Simulation summary

## clean W(110) vs. amorphous SiO2 with 4.1 OH/nm², initial uptake of tetraisopropoxohafnium after the inhibitor bis(dimethylamino)dimethylsilane (100 Pa; a full layer wherever it stays), precursor at 10 Pa
transition-state theory on rev-vdW-DF2//r²SCAN+rVV10 (no better than guessing on published processes) results
remark: this method missed its lab check on sticking probabilities; first steps on ideal surfaces, not a film's selectivity; one patch of a glass that a learned potential made; the slab has a lower form; this approach missed its lab check on selectivity; uptake on SiO2 may be too high; uptake on W(110) may be too high
log10(R_W(110)/R_SiO2) for uptake at 150 °C: -6.6
log10(R_W(110)/R_SiO2) for uptake at 250 °C: -5.6

## Al(C2H5)3* → Al(C2H5)2* + C2H5* on Al/Co-terminated CoAl(110)
harmonic transition-state theory on rev-vdW-DF2 results
remark: this method missed its lab check on barriers; no saddle, as the path falls straight to the products
log10 of the forward rate coefficient in s⁻¹ at 200 °C: 13.0
log10 of the forward rate coefficient in s⁻¹ at 300 °C: 13.1
log10 of the forward rate coefficient in s⁻¹ at 400 °C: 13.0
log10 of the reverse rate constant in s⁻¹ at 300 °C, per site at unit coverages: 8.0
log10 of the reactive uptake coefficient per gas-surface collision at T = 300 °C: 0.0